Simulation summary

At the DFT-r2SCAN level, Li₃Ba₂SrAsSb₂ (space group Amm2) shows an effective mass of electrons of 0.37 m0.

According to DFT-HSE06, Sr₄Zr₄O₁₁ (space group Amm2) has a calculated band gap of 1.06 eV.

At the DFT-PBEsol level, Ni4AgPdSn8 (space group C2/m) (-3% biaxial strain in the (001) plane, other dimensions held) shows a calculated band gap of 0.00 eV.

At the DFT-PBEsol level, Ta₂Hf₅ (space group C2/m) shows a calculated band gap of 0.00 eV.